Y₂FeS₅ [P2₁, No. 4]
functional: r2SCAN+rVV10
E_form: -1.67 eV per atom

Ho4Os7Si6 [Im-3m]
functional: r²SCAN
E_form: -0.62 eV per atom

LaYGa₂O₆ [Pmn2₁, No. 31]
functional: r²SCAN
E_form: -2.97 eV per atom

AlMo₅O₉ [P2/c, No. 13]
functional: r2SCAN+U
E_form: -2.09 eV per atom

NiCoMoS₄ [P4̄2m, No. 111]
functional: r2SCAN+rVV10
E_form: -0.40 eV per atom

Sc₄C₂OCl₂ [P6₃mc, No. 186]
functional: r²SCAN
E_form: -1.87 eV per atom

Mo4Ir5Ge [P1]
functional: r²SCAN
E_form: -0.28 eV per atom

TaRhZn [P63/mmc]
functional: r²SCAN
E_form: -0.40 eV per atom

Zn₂MnAlO₄(OH)₆ [P31m, No. 157]
functional: r²SCAN
E_form: -1.48 eV per atom

LiGdHfO₄ [Pbcm, No. 57]
functional: r²SCAN
E_form: -3.39 eV per atom

La2CoZn4 [P4/nmm]
functional: r²SCAN
E_form: -0.22 eV per atom

ClF [Cmc2₁, No. 36]
functional: rev-vdW-DF2
E_form: -0.44 eV per atom